AlAs (F-43m) with C on 6.25% of the Al sites (1.4×10²¹ cm⁻³), periodic array of neutral dopants, at the undoped r2SCAN lattice, no spin-orbit coupling
functional: TASK on r2SCAN geometries
remark: not checked against measurements
mean energy of the majority-spin C p level in the conduction band (above the valence band edge): 3.02 eV
bottom of the majority-spin C p level in the conduction band (above the valence band edge): 2.70 eV
top of the majority-spin C p level in the conduction band (above the valence band edge): 3.23 eV
filling of the majority-spin C p level in the conduction band: 0.0 %
share on C of the majority-spin C p level in the conduction band: 29 %